Simulation summary

r2SCAN meta-GGA run on Co16Si7BP8 [P1], slab: large (remark: −1.35 eV on another face) finished: H2O adsorption energy (r2SCAN) = -0.88 eV
r2SCAN meta-GGA run on monoclinic Pt2IrMo(001) slab [C2/m, No. 12], slab: large finished: H2O adsorption energy (r2SCAN) = -0.63 eV, NH3 adsorption energy (r2SCAN) = -1.26 eV, r2SCAN adsorption energy difference (H2O minus NH3) = 0.63 eV
r2SCAN meta-GGA run on tetragonal Cu17NiP9(301) slab [I-4m2, No. 119], slab: large finished: H2O adsorption energy (r2SCAN) = -0.46 eV, NH3 adsorption energy (r2SCAN) = -0.86 eV, r2SCAN adsorption energy difference (H2O minus NH3) = 0.40 eV
r2SCAN meta-GGA run on Ni3Ir3B5 [Cmcm], (106) surface, slab: large finished: H2O adsorption energy (r2SCAN) = -0.68 eV, NH3 adsorption energy (r2SCAN) = -1.03 eV, r2SCAN adsorption energy difference (H2O minus NH3) = 0.36 eV
r2SCAN meta-GGA run on monoclinic Rh2Ni9O13(100) slab [C2/m, No. 12], slab: large finished: H2O adsorption energy (r2SCAN) = -1.15 eV, NH3 adsorption energy (r2SCAN) = -1.60 eV, r2SCAN adsorption energy difference (H2O minus NH3) = 0.45 eV
r2SCAN meta-GGA run on Co2Ni3 [P4132], (111) surface, slab: large finished: H2O adsorption energy (r2SCAN) = -0.65 eV, NH3 adsorption energy (r2SCAN) = -1.05 eV, r2SCAN adsorption energy difference (H2O minus NH3) = 0.40 eV
r2SCAN meta-GGA run on orthorhombic ordered Mg0.25Zn0.75O(010) slab [Pmn2_1, No. 31] finished: H2O adsorption energy (r2SCAN) = -1.20 eV
r2SCAN meta-GGA run on tetragonal OsW2Ta(001) slab [P4/nmm, No. 129], slab: large finished: H2O adsorption energy (r2SCAN) = -0.78 eV, NH3 adsorption energy (r2SCAN) = -1.27 eV, r2SCAN adsorption energy difference (H2O minus NH3) = 0.49 eV